## the reaction HCOOH* → HCOO* + H* on Ru(0001) precovered with 3.1 Me-amd per nm², 1.59 nm² cell, Me-amd: N,N'-dimethylacetamidinate
RPBE//rev-vdW-DF2 results
remark: it binds differently on the clean surface; the clean surface's cell may differ in width
transition-state energy relative to that on the clean surface, both referenced to the gas phase: 0.88 eV